Computed values

gaseous Co(MeCp)H⁻, triplet, anion of: hydrido(methylcyclopentadienyl)cobalt by ωB97X-D3(BJ) => Hirshfeld charge q(Co) -0.17 e, net charge on the methylcyclopentadienyl ligand from Hirshfeld population analysis -0.57 e, Hirshfeld charge on the terminal H atom bonded to the central Co -0.26 e, Hirshfeld ρ<sub>s</sub>(Co) 1.92, integrated Hirshfeld spin density on the methylcyclopentadienyl ligand 0.06, Hirshfeld spin population ρ<sub>spin</sub> of the single-atom H substituent on the central Co 0.01
gaseous CoO(OH)2, name: dihydroxooxocobalt by ωB97X-D3(BJ) => Hirshfeld charge q(Co) 0.52 e, Hirshfeld charge on the terminal O atom bonded to the central Co -0.22 e, q<sub>Hirshfeld</sub> per OH ligand -0.15 e, Hirshfeld ρ<sub>s</sub>(Co) 1.93, Hirshfeld spin population ρ<sub>spin</sub> of the single-atom O substituent on the central Co 0.77, ρ<sub>spin</sub> per OH ligand (Hirshfeld) 0.15